Simulation summary

Calculations on the (101) surface of Ag2In2Sn (P4/mbm) (9.1 Å film) with PBEsol+D3(BJ) yield an E$_{vac}$ − E$_F$ of 4.06 eV.

Calculations on a Sr$_2$Pt$_2$In(010) slab (C2/c) (8.9 Å film) with DFT (r2SCAN) yield an E$_{vac}$ − E$_F$ of 3.06 eV.

With DFT (PBEsol), we obtain for a Pt$_4$Cu$_3$Al(100) slab (C2/m) (5.9 Å film) an E$_{vac}$ − E$_F$ of 5.18 eV.

With DFT (r2SCAN), we obtain for a Zr$_3$Mn$_2$Zn(110) slab (P4/mmm) (9.0 Å film) an E$_{vac}$ − E$_F$ of 4.07 eV.

With DFT (PBEsol), we obtain for a ScAu$_8$Ag$_2$(100) slab (C2/m) (14.3 Å film) an E$_{vac}$ − E$_F$ of 4.49 eV.

With DFT (r2SCAN), we obtain for a Sc$_4$CP$_2$(010) slab (Pbam) (15.5 Å film) an E$_{vac}$ − E$_F$ of 2.76 eV.

With DFT (PBEsol), we obtain for a V$_3$Ni$_2$(001) slab (I4/mmm) (9.5 Å film) an E$_{vac}$ − E$_F$ of 5.19 eV.

Calculations on the (110) surface of In2SbSe (P4/mmm) (11.9 Å film) with r2SCAN+D4+SOC yield an E$_{vac}$ − E$_F$ of 4.41 eV.